DFT results

DFT-r2SCAN predicts that diffusion of the interstitial H along the (101)[010] symmetric tilt grain boundary in θ-CuAl2 (remark: not checked against measurements; a lower structure of the clean boundary exists) has a segregation energy from the same defect in bulk CuAl2 (negative if bound) of -0.13 eV. RPBE gives diffusion of the interstitial N along the coincidence interface of Al-terminated θ-CuAl2(001) with Ta-terminated WC-type TaN(0001) (domain-matched at 3:15 surface unit cells, 15° twist, TaN carrying strains of 0.1% and -3.7%) (remark: the same calculation in r2SCAN missed its lab check; an idealized interface; some host atoms leave their sites in the lowest form) a segregation energy from the same defect in bulk CuAl2 (negative if bound) of -0.48 eV.